Calculated properties

With HSE06, we obtain for Na6Ni3Si46 (Pm-3) a computed energy band gap of 0.00 eV.

With r2SCAN, we obtain for a (010)-oriented surface of Rb2HfO3 (No. 64) an ionisation energy of 3.88 eV.

Calculations on BiInS2 (R-3m) with optB86b-vdW yield a formation energy per atom of -0.42 eV/atom.

With r2SCAN+rVV10, we obtain for Pt2ZrSe4 (No. 88) a total magnetic moment per atom of 0.00 μB per atom.

Calculations on Ba2MoO4 (No. 71) with r2SCAN+U yield a density of 6.52 g/cc, an energy above the convex hull of competing phases of 14 meV per atom and a density of states at the Fermi energy of 0.11 per eV per atom.

With strained cells' levels (r2SCAN, without spin-orbit coupling), we obtain for SiC2 (R-3m) (temperature: 900, bands: hse06, carriers: holes, doping: 19) a hole deformation potential Ξh of 3.6 eV.

Calculations on LiTiPtIn (F-43m) with r2SCAN yield a formation energy per atom of -0.75 eV/atom.

With r2SCAN, we obtain for Nb2ON2F (No. 139) a density of 5.80 g/cc, an energy above the convex hull of competing phases of 21 meV per atom, a cohesive energy Ec of 6.38 eV/atom and a density of states at the Fermi energy of 0.18 per eV per atom.

Calculations on a (111)-oriented surface of Zn5(NH3)2(NO3)2(OH)8 (No. 12) with r2SCAN+rVV10 yield a surface energy σ of 0.45 J/m².

Calculations on RuBe4Al (No. 216) with PBEsol yield a modulus of rigidity of 128 GPa and a modulus of elasticity in tension of 309 GPa.

With a model fitted to full electron-phonon transport (PBEsol, on bands fitted to HSE06's, with spin-orbit coupling), we obtain for CdZnTe2 (No. 115) (carriers: holes) an optimised power factor S²σ for hole doping (directional mean, model calibrated on full matrix elements) of 9.9 μW/(cm K²).

Calculations on AgSbTe4 (No. 63) with rev-vdW-DF2 yield a formation energy per atom of 0.01 eV/atom.

Calculations on TbReCo (No. 74) with r2SCAN yield a mean linear thermal expansion coefficient at 300 K within the full quasi-harmonic approximation (r2SCAN) of 8.5 10⁻⁶/K, an absolute ratio of negative- to positive-Grüneisen mode contributions to thermal expansion at 300 K, calculated with r²SCAN of 0.00 % and a CTE-mismatch stress per kelvin on a Si substrate (r2SCAN CTE) of 1.18 MPa/K.

With r2SCAN, we obtain for Ti4Ru7As6 (No. 229) a modulus of rigidity of 84 GPa and a modulus of elasticity in tension of 222 GPa.

With r2SCAN, we obtain for BaIr2Be2 (No. 70) a volume of 17.8 Å³ per atom.

Calculations on CdCr2Te4 (No. 227) with r2SCAN yield a density of 6.07 g/cc, an energy above the convex hull of competing phases of -2 meV per atom and a cohesive energy Ec of 2.94 eV/atom.

With r2SCAN+rVV10, we obtain for Ag3Mg2AuGe2Te8 (No. 81) a density of 5.77 g/cc, an energy above the convex hull of competing phases of 45 meV per atom and a cohesive energy Ec of 3.09 eV/atom.

With r2SCAN, we obtain for a (113)-oriented surface of Sc2TcNi (No. 123) a work function Φ of 3.22 eV.

Calculations on Ge5Te4Se (R3m) with HSE06 yield a computed minimum vertical gap between the valence and conduction bands of 0.95 eV.

With r2SCAN+U, we obtain for LuCuO3 (No. 62) a formation energy per atom of -2.26 eV/atom.

With r2SCAN, we obtain for Mo3Te3I (No. 148) a volume of 27.2 Å³ per atom.

With r2SCAN, we obtain for Zr2CuSb3 (P21/m) a density of 7.50 g/cc, a cohesive energy Ec of 4.34 eV/atom and a density of states at the Fermi energy of 0.346 per eV per atom.

With PBEsol, we obtain for Nd2BeO3 (No. 71) an incompressibility of 162 GPa.

Calculations on K2ZnSiS4 (No. 70) with HSE06 yield a total magnetic moment per atom of 0.00 μB per atom.

Calculations on Cs2NaAlBi2 (No. 72) (temperature: 300) with Boltzmann equation in PET-MAD, on a structure that the potential relaxed and DFT didn't yield a wave-like tunneling fraction of κL at 300 K from the Boltzmann transport equation with a machine learning potential of 5.80 %, a proportion of heat-carrying phonon scattering due to 4-phonon interactions at 300 K (Peierls-Boltzmann equation, machine-learning force field) of 14.9 %, a phonon MFP at 50% of cumulative κL at 300 K from the Boltzmann transport equation with an MLIP of 14.5 nm, a κL along a at 300 K (MLIP, BTE) of 0.78 W/(m K), a lattice thermal conductivity along the b axis at 300 K from the Boltzmann transport equation with a machine-learning potential of 0.42 W/(m K) and a c-axis phonon thermal conductivity κph at T = 300 K (Boltzmann transport equation, MLFF) of 1.50 W/(m K).

Calculations on AlGeO2N (No. 9) (temperature: 300, bands: hse06, carriers: electrons, doping: 19) with derived from HSE06 and from r2SCAN's bands fitted to HSE06's (with spin-orbit coupling) yield a computed energy gap including spin-orbit interaction of 4.79 eV.

With r2SCAN+rVV10, we obtain for a (100)-oriented surface of AgInSnSe4 (No. 82) a surface energy σ of 0.51 J/m².

Calculations on HfB2O5 (Pbcn) with HSE06 yield a computed minimum vertical gap between the valence and conduction bands of 6.91 eV and a computed energy gap including spin-orbit interaction of 6.87 eV.

Calculations on a (110)-oriented surface of C1b MnAuSn with r2SCAN yield a surface energy σ of 1.05 J/m².

Calculations on Ba2Hf2Ge3O12 (I41/acd) with r2SCAN yield a density of 6.23 g/cc, an energy above the convex hull of competing phases of 100 meV per atom and a cohesive energy Ec of 6.00 eV/atom.

Calculations on Tl2CdSnTe4 (I-42m) with r2SCAN yield a modulus of rigidity of 12 GPa and a modulus of elasticity in tension of 31 GPa.

With r2SCAN, we obtain for KGaO2 (No. 61) (temperature: 300) a four-phonon contribution to the total scattering rate of heat-carrying phonons at 300 K (BTE, r2SCAN) of 28.2 % and a phonon mean free path at 50% cumulative lattice thermal conductivity at 300 K (BTE, r2SCAN) of 7.9 nm.